First-principles data

Calculations on a neutral Al vacancy (V_Al) (12-fold site) in Fe-Al compound FeAl2 (Fd-3m) (aluminum-rich, 24 atoms/cell) with MACE-MPA-0 (machine-learned potential) yield a defect formation energy of 1.7 eV.

Calculations on a neutral Zn-on-Cu antisite defect (Zn_Cu) in Cu2ZnSnSe2Te2 (Fmm2) (32 atoms per supercell) with HSE06 yield a density of states within about 0.4 eV of the Fermi level of 0.168 states/eV per atom.

With r²SCAN, we obtain for a neutral Ni vacancy (V_Ni) in inverse spinel nickel manganite (Imma) (28-atom supercell, elemental reference states) (remark: doubtful: two programs disagree under PBEsol) a defect formation energy of 2.7 eV.

Calculations on InGa2Al2N5 (indium gallium aluminum nitride) (I4mm) with PBEsol (remark: without LO-TO splitting) yield a top optical phonon of 745 cm-1.

Calculations on neutral C at an interstitial site (C_i) in Co-Ni compound CoNi7 (P-6m2) (24 atoms per supercell) with PBEsol yield a density of states within about 0.4 eV of the Fermi level of 1.432 states/eV per atom, a spin polarisation near the Fermi level of -63.24 % and a largest spin moment on one atom of 1.779 μB.

Calculations on RhCo3N (rhodium cobalt nitride) (Pm-3m) with r²SCAN yield a density of states within about 0.4 eV of the Fermi level of 0.864 states/eV per atom, a spin polarisation near the Fermi level of -79.07 % and a largest spin moment on one atom of 1.831 μB.

With r²SCAN+D3(BJ), we obtain for BiInSb2Te6 (Pm) a mean spacing of the layers of 10.31 Å.

Calculations on a Si substitutional on Ga (Si_Ga) in Sr3Ga3Ge2TaO14 (P321) (1 in every 6 substituted) with r²SCAN+rVV10 yield a substitution energy of -0.5 eV.

With TASK, we obtain for the (100) surface of Y2RhSn (P21/m) (17.4 Å film) a density of states within about 0.2 eV of the Fermi level of 0.523 states/eV per atom.

With rVV10, we obtain for a two-dimensional (2D) nanosheet of NbMo3S8 (niobium molybdenum sulfide) (Cm) (1 ML) a work function of 6.0 eV.

With HSE06, we obtain for a Mn substitutional on Cu (Mn_Cu) in L12 Au3Cu (Mn doping level: 25%) a density of states within about 0.4 eV of the Fermi level of 0.245 states/eV per atom, a spin polarisation near the Fermi level of -7.08 %, a net spin moment of the cell of 4.831 μB and a largest spin moment on one atom of 4.615 μB.

Calculations on the (110) face of BaSn2O3 (barium tin oxide) (C2/c) (t_film = 5.0 Å) with HISS+SOC yield a computed smallest direct gap of 2.779 eV.

Calculations on an As substitutional on S (As_S) (site 4 of 5) in MgZn5S5Se (R3m) (1 in every 20 substituted) with r²SCAN (remark: doubtful: the moment doesn't fit the electron count, so bands are partly filled on this k-mesh) yield a net spin moment of the cell of 0.778 μB and a largest spin moment on one atom of 0.316 μB.

Calculations on Al substituting for Sn (next to 3 Pd and 3 Rh) in La2Rh3PdSn2 (P3m1) (1 in 8) with MACE-MPA-0 (machine-learned potential) yield a substitution energy of -0.1 eV.

Calculations on a Cd substitutional on Ga (Cd_Ga) (site 1 of 5) in In3Ga5Sb8 (indium gallium antimonide) (P3m1) (1 in every 15 substituted) with PET-MAD-S 1.6+D3(BJ) (machine-learned potential) yield a substitution energy of 0.4 eV.

With r²SCAN, we obtain for a neutral Hf self-interstitial (Hf_i) in BaHf4S8 (barium hafnium sulfide) (R-3m) (26-atom supercell, elemental reference states) a defect formation energy of 1.9 eV.